Calculated properties

According to r2SCAN-D4//ωB97X-D3(BJ), gaseous WHCl4⁺ (singlet, cation of: tetrachlorohydridotungsten) has an electronic energy of the triplet relative to the singlet of 0.98 eV.
According to r2SCAN-D4//ωB97X-D3(BJ), gaseous HfCp(NH2) (name: amido(cyclopentadienyl)hafnium) has an electronic energy of the triplet relative to the singlet of 0.01 eV.
At the B2GP-PLYP-D3(BJ)//ωB97X-D3(BJ) level, gaseous AlMe(hfac)⁻ (singlet, anion of: (hexafluoroacetylacetonato)(methyl)aluminium) (remark: a ground state's spin is unsure) shows an electronic energy of the triplet relative to the singlet of 0.29 eV.
At the r2SCAN-D4//ωB97X-D3(BJ) level, gaseous TiF3(NH3)⁻ (singlet, in loosely held pieces, anion of: amminetrifluorotitanium) (remark: a ground state's spin is unsure) shows an electronic energy of the triplet relative to the singlet of 0.05 eV.